{"formula": "Na3Sr3Zn3Bi2As", "sg": "Imm2", "xc": "optPBE-vdW", "remark": "doubtful: it includes the strain energy of another functional's geometry", "alloy formation enthalpy from the F-43m parent compounds NaSrZnBi and NaSrZnAs [meV/atom]": -3.394}